Computed values

Task: estimate the r2SCAN meta-GGA result for the (210) facet of Au2Al (Pnma, #62).
Answer: surface energy γ 0.8 J/m2

Q: What does r2SCAN+rVV10 give for the (01-18) facet of MgSn2As2 (R-3m, #166)?
A: The surface energy γ is 0.5 J/m2.

Q: What does r2SCAN meta-GGA give for the (001) facet of La3CuO (Cmcm, #63)?
A: The surface energy γ is 0.8 J/m2.

Q: What does r2SCAN meta-GGA give for the (10-11) facet of LaAl2Ge2 (P-3m1, #164)?
A: The surface energy γ is 0.7 J/m2.

Q: What does r2SCAN+rVV10 give for the (20-1) facet of Ge4SiSe6 (Cc, #9) (remark: may be polar)?
A: The surface energy γ is 0.3 J/m2.

Q: What does r2SCAN meta-GGA give for the (21-30) facet of Y8Si11 (P-6m2, #187)?
A: The surface energy γ is 0.6 J/m2.

Q: What does r2SCAN+rVV10 give for the (11-20) facet of Nb3Se3S (P6_3/m, #176)?
A: The surface energy γ is 1.0 J/m2.

Task: estimate the r2SCAN meta-GGA result for the (11-21) surface of Au2Ga2Sb (P-3m1) (remark: perhaps lowered by a distortion).
Answer: surface energy γ 0.3 J/m2

Task: estimate the r2SCAN meta-GGA result for the (100) facet of Ca2ZrO4 (Pbca, #61).
Answer: surface energy γ 1.1 J/m2

Q: What does r2SCAN meta-GGA give for the (101) facet of Bi12MnIn3O28 (P1, #1) (remark: may be polar)?
A: The surface energy γ is 0.6 J/m2.

Task: estimate the r2SCAN meta-GGA result for the (0001) facet of Ti2GaC MAX phase (P6_3/mmc, #194).
Answer: surface energy γ 2.3 J/m2

Q: What does r2SCAN meta-GGA give for the (100) surface of Ge7Si (P-43m)?
A: The surface energy γ is 1.2 J/m2.